Computed values

1. L12-ordered Au3Ag: r²SCAN (remark: doubtful: it includes the strain energy of another functional's geometry) mixing energy relative to Ag and Au in the Fm-3m structure -57.81 meV atom⁻¹